{"formula": "NbGaSi", "sg": "Cmcm", "case": "start: r²SCAN", "xc": "G0W0@r2SCAN", "Fermi-level renormalisation factor Z from single-shot GW on r²SCAN": 0.72, "Fermi-level band narrowing in r2SCAN-based single-shot GW [%]": 2, "occupied quasiparticle bandwidth from one-shot GW on r2SCAN [eV]": 12.57}
{"formula": "ordered Hf0.5Zr0.5", "sg": "P-6m2", "case": "start: r²SCAN", "xc": "G0W0@r2SCAN", "Fermi-level renormalisation factor Z from single-shot GW on r²SCAN": 0.69, "Fermi-level band narrowing in r2SCAN-based single-shot GW [%]": 5, "occupied quasiparticle bandwidth from one-shot GW on r2SCAN [eV]": 6.77}